Simulation summary

crystal, functional, remark, V_th shift [V], added thickness [Å], formation energy E_f per cation (crystalline oxide reference) [eV]
"SiO2/HfO2 (amorphous, oxide dipole layer with B/Te = 50/50)", DFT (r2SCAN), a learned potential made the glass, -0.811, 2.91, -0.048
amorphous SiO2/HfO2 with an oxide layer of 75% Be and 25% Mo, DFT (r2SCAN), a learned potential made the glass, -0.009, 1.96, 0.402
"SiO2/HfO2 (amorphous, oxide dipole layer with B/Sn = 50/50)", DFT (r2SCAN), a learned potential made the glass, -0.139, 2.51, 0.549
amorphous SiO2/HfO2 with an oxide layer of 75% Al and 25% Sc, DFT (r2SCAN), a learned potential made the glass, 0.098, 1.99, 0.401